We ran HSE06 on monoclinic W2NbMo5 [C2/m] and found that its calculated band gap is 0.0 eV. When rhombohedral Pb8S3SeTe4 [R-3m] is calculated with HSE06, the calculated band gap is 1.0 eV.